Calculations on a C atom (in a molecule with no bond to the surface; bonded to H, 2 C and Hf; one of 8 alike) of intact adsorbed Hf(MeCp)2Me(OMe) on a-SiO$_2$ with CH$_3$ bonded to surface Si at 4.1 groups/nm² (coverage 0.69 × 10¹⁴ cm⁻²) with PBEsol ΔSCF on r2SCAN+rVV10 geometries (remark: its lab check passed, but had no case like this; one small patch, and a learned potential made the glass) yield a core-level C 1s binding energy (from the vacuum level of the adsorbate-free surface, calibrated to one measured line) of 288.91 eV. Calculations on LuAlB$_4$ (Cmmm, no. 65) (relaxed using the r2SCAN functional, c the shortest axis and b the longest) with DFT (r2SCAN) yield a mean Fermi velocity of 8.56 ×10⁵ m/s. With harmonic transition-state theory on RPBE//rev-vdW-DF2, we obtain for the reaction Si2H6* + Cl* → SiH3SiH2* + HCl* on Co/Si-terminated CoSi(100) a log10 of the forward rate constant in s⁻¹ (200 °C, per site at unit coverages) of 4.5, a log10 of the forward rate constant in s⁻¹ (300 °C, per site at unit coverages) of 5.9, a log10 of the forward rate constant in s⁻¹ (400 °C, per site at unit coverages) of 6.9 and a log10 of the backward rate constant in s⁻¹ (300 °C, per site at unit coverages) of 9.8. Calculations on the loss of one Cl atom from adsorbed SiHCl$_3$ to the W(110) surface, leaving SiHCl$_2$* and Cl* with rev-vdW-DF2 (remark: this method missed its lab check; it probably has a faster way to split; the saddle is mainly another motion than the bond's breaking) yield an activation barrier from the adsorbed reactant of 0.06 eV and an energy of the transition state relative to the gas-phase reactant of -0.50 eV. Calculations on the reaction between surface-bound HCl and O that leaves OH and Cl adsorbed on a δ-Ni$_2$Si(100) surface terminated by nickel (Miller indices for b < a < c) with harmonic transition-state theory on r2SCAN+rVV10//rev-vdW-DF2 (remark: the same calculation in rev-vdW-DF2 missed its lab check on barriers) yield a log10 of the forward rate constant in s⁻¹ (200 °C, per site at unit coverages) of 9.4, a log10 of the forward rate constant in s⁻¹ (300 °C, per site at unit coverages) of 9.9, a log10 of the forward rate constant in s⁻¹ (400 °C, per site at unit coverages) of 10.3 and a log10 of the backward rate constant in s⁻¹ (300 °C, per site at unit coverages) of 0.9. Calculations on interstitial O in non-crystalline Ga-Zn oxide of metal ratio Ga:Zn = 2:1 (at a site where it rests at charge 0 as a peroxide ion, with O bonded to Ga at 1.89 Å, Ga at 2.00 Å, Zn at 2.45 Å, and O bonded to Zn at 1.97 Å, Ga at 2.07 Å) with HSE06 (relaxed in HSE06) (remark: a learned potential made the glass; not checked against measurements, and a related check on crystals missed; the RPA puts such levels lower in energy; one site in one model) yield a transition level below conduction band (0/-2) of 1.45 eV. With optB88-vdW//rev-vdW-DF2, we obtain for C$_2$H$_2$* dissociation to 2 CH* on the Si termination of TaSi$_2$(10-12) (remark: not checked against measurements) a reaction energy (each species adsorbed separately) of -0.48 eV. Calculations on RuO4 adsorbed on a full inhibitor layer of pyridine (bound by pyridine → C5H4N* + ½ H2; 4.5 per nm²) on clean TiN(100) surface (1.78 nm² supercell, gas pressure 10 Pa) with transition-state theory on optB88-vdW//r2SCAN+rVV10 (remark: not checked against measurements; its electronic state is in doubt; the adsorbed precursor is ionized, so this holds only at about one per cell; with estimated vibrations) yield a log10 of the equilibrium fractional coverage by the intact molecule, ignoring reactions (250 °C) of 0.0.